Computed values

thiophene adsorbed on α-quartz SiO2(0001) with 9.7 geminal silanols per nm², coverage 0.70 per nm², intact / HSE06-D3//r2SCAN+rVV10 (remark: the same calculation in r2SCAN+rVV10 missed its lab check) / binding energy to the surface (negative if bound): -0.38 eV
InMe3 adsorbed on hydroxylated α-Al2O3(0001), with 15.3 bridging OH per nm², coverage 0.73 per nm², intact / HSE06-D3//r2SCAN+rVV10 (remark: not checked against measurements) / binding energy to the surface (negative if bound): -1.35 eV
Cl₂ adsorbed on silicon (100)-(2×1) terminated with one H per dimer atom, coverage 0.85 per nm², intact / ωB97M-V//r2SCAN+rVV10 (remark: not checked against measurements; at best metastable, as a reacted form is lower in r2SCAN+rVV10) / binding energy to the surface (negative if bound): -0.18 eV
CF₃ adsorption complex on OH-covered amorphous HfO₂, with 6.7 OH groups/nm², coverage 0.84 per nm², intact / rev-vdW-DF2//r2SCAN+rVV10 (remark: not checked against measurements; one small patch, and a learned potential made the glass) / binding energy to the surface (negative if bound): -0.42 eV